Within evGW0@PBEsol, Sc2InN3 (No. 139) ((001)-plane biaxial strain: +1.5%) is found to have a calculated minimum direct band gap of 1.786 eV. Sr4TeSe3 (No. 166) was studied in r²SCAN, where its V/N equals 32.5 Å^3/atom. Within GGA-PBEsol, YBO3 (No. 11) is found to have a ρ_calc of 4.460 g/cm^3, an average nearest-neighbor distance of 1.540 Å, a lattice parameter a of 3.902 Å, a b of 4.947 Å, a c of 5.991 Å and a conventional-cell β of 108.0 degrees. Within PET-MAD-S 1.6 (machine-learned potential), HgZn2SSe2 (Cm) is found to have a formation energy per atom of -0.68 eV per atom. Within GGA-PBEsol, TiSi3C4 (No. 160) (P = 4 GPa) (remark: without LO-TO splitting) is found to have an ω_max(Γ) of 873 cm⁻¹. WRu2Pd (No. 123) was studied in SevenNet-0 (machine-learned potential), where its bulk modulus B equals 301 GPa. Within GGA-PBEsol, Ir2NiCoAl4 (No. 65) is found to have a formation energy per atom of -0.78 eV per atom. Ca2AlGaTa2O10 (C2) was studied in WC, where its hole effective mass mh* harmonically averaged over directions equals 2.374 m0.